First-principles data

HSE06 on r²SCAN+rVV10 geometries gives the polar Pca2₁ phase of HfO2 with 6.25 cat.% Ce (+2% biaxially strained (111) film, disorder represented by a single Hf30Ce2O64 SQS, concerted polarization flip along the tetragonal pathway) (remark: not checked against measurements) a ferroelectric switching barrier of 52.0 meV per formula unit.

LAK + Landauer transport predicts that the Σ3 (112)[1-10] symmetric tilt grain boundary in rock-salt ZrN (remark: the same calculation in r2SCAN missed its lab check on pure metals' clean boundaries) has a RA of 1.55 fΩ m², a mean electron reflection probability of 63.8 % and a Landauer G/A of 0.4119 ×10¹⁵ S/m².

r²SCAN+rVV10 gives layered hexagonal AlN alloyed with Y (16.7% of the cation sublattice), flat layers imposed (in-plane lattice fixed to that of wurtzite (0001) at +1% biaxial strain, one Al40Y8N48 special quasirandom structure) (remark: not checked against measurements) an energy relative to the wurtzite film of 336.2 meV per formula unit.

harmonic transition-state theory on RPBE//rev-vdW-DF2 predicts that the reaction AlCpI2* → AlCpI* + I* on Al-terminated θ-CuAl2(001) (remark: an adsorbate has partly split) has a log10 k_fwd (s⁻¹) at 200 °C of 10.4, a log10 k_fwd (s⁻¹) at 300 °C of 10.7 and a log10 k_fwd (s⁻¹) at 400 °C of 10.9.

HSE06 (partly with r²SCAN force constants) + T-matrix and Boltzmann transport gives Br replacing N (Br_N) in GaN (q = +2, n_def = 1 × 10²⁰ cm⁻³, no scattering by free carriers) (remark: the same calculation in r2SCAN missed its lab check on dopants that give free carriers; the defect's scattering is probably a little low) an in-plane (⊥ c) lattice thermal conductivity at 300 K of 102 W/mK and a c-axis lattice thermal conductivity κ_L at 300 K of 97.5 W/mK.

DFT-r2SCAN gives oxygen interstitial (O_i) in a-In-Ga-Zn-O with In:Ga:Zn = 3:1:1 (at a site where it rests at charge 0 as a peroxide ion, with O bonded to Zn at 1.96 Å, In at 2.22 Å, In at 2.26 Å, and O bonded to Ga at 2.03 Å, Zn at 2.05 Å, In at 2.59 Å, Fermi level at the conduction band minimum, against ½O2) (remark: a learned potential made the glass; not checked against measurements, and a related check on crystals missed; a single hole may be bound too weakly; one site in one model; a lower form of another sort isn't counted) a defect formation energy, q = -1 of 0.25 eV.

DFT-HSE06 predicts that interstitial Co in cubic SrTiO3 (space group Pm-3m) (remark: a lower state may be missing; a further charge may be stable; this method missed its lab check) has a lowest charge state that is stable of 0.00 e.

LAK on r²SCAN geometries gives an In atom (bonded to 5 O at 2.13 to 2.17 Å) in amorphous In-Ga-Zn oxide (In:Ga:Zn = 4:1:1) (defect-free, quenched sample 1) (remark: such values missed their lab check, which had only other elements; a learned potential made the glass) a C_Q(¹¹⁵In) of 209 MHz.